Crystal; Space group; lab value; Theory; Remark; Result
SrNi3C4O12; R32, No. 155; -; hybrid DFT (HSE06); -; "electronic permittivity 3.08; refractive index 1.76; birefringence 0.202; reflectance below the gap 0.075; electronic polarisability 20.1 Å³ per formula unit"
AlScBa2O5; Cm, No. 8; -; DFT (r2SCAN); has imaginary modes; "electronic permittivity 3.72; refractive index 1.93; birefringence 0.017; reflectance below the gap 0.101; electronic polarisability 15.9 Å³ per formula unit; highest polar longitudinal frequency 834 cm-1"
ZnBaTe2O7; Ama2, No. 40; -; DFT (r2SCAN); -; "electronic permittivity 3.98; ionic permittivity 10.5; refractive index 1.99; birefringence 0.222; reflectance below the gap 0.110; electronic polarisability 18.6 Å³ per formula unit"
Li3RhH4; Cmcm; -; hybrid DFT (HSE06); -; "electronic permittivity 8.71; refractive index 2.95; birefringence 2.092; reflectance below the gap 0.244; electronic polarisability 12.6 Å³ per formula unit"
BiAgOF2; Cmcm, No. 63; -; DFT (r2SCAN); -; "electronic permittivity 4.21; ionic permittivity 19.1; refractive index 2.05; birefringence 0.183; reflectance below the gap 0.119; electronic polarisability 9.52 Å³ per formula unit"
Au2NiGeO4; P2/m, No. 10; -; hybrid DFT (HSE06); -; "electronic permittivity 7.03; refractive index 2.65; birefringence 0.442; reflectance below the gap 0.205; electronic polarisability 15.2 Å³ per formula unit"
CrNaF6; Pnma, No. 62; -; hybrid DFT (HSE06); -; "electronic permittivity 2.33; refractive index 1.53; birefringence 0.025; reflectance below the gap 0.044; electronic polarisability 7.67 Å³ per formula unit"
BaAs; P-62m, No. 189; -; r2SCAN and r2SCAN+rVV10; -; "electronic permittivity 7.30; ionic permittivity 5.57; refractive index 2.70; birefringence 0.451; reflectance below the gap 0.211; electronic polarisability 11.6 Å³ per formula unit"
MnC6O6N2H6S2F6; P-1; -; hybrid DFT (HSE06); -; "electronic permittivity 2.22; refractive index 1.49; birefringence 0.106; reflectance below the gap 0.039; electronic polarisability 23.3 Å³ per formula unit"
sodium yttrium orthosilicate (NaYSiO4); Pnma, No. 62; NaYSiO4 (hexagonal): refractive index = 1.804 (at 589 nm, along c); DFT (r2SCAN); -; "electronic permittivity 2.87; ionic permittivity 4.91; refractive index 1.70; birefringence 0.046; reflectance below the gap 0.067; electronic polarisability 8.41 Å³ per formula unit"
ReCsF6; R-3, No. 148; -; hybrid DFT (HSE06); -; "electronic permittivity 2.20; refractive index 1.48; birefringence 0.023; reflectance below the gap 0.038; electronic polarisability 9.77 Å³ per formula unit"
GaAgCa2F8; Cmmm, No. 65; -; hybrid DFT (HSE06); -; "electronic permittivity 2.13; refractive index 1.46; birefringence 0.031; reflectance below the gap 0.035; electronic polarisability 11.5 Å³ per formula unit"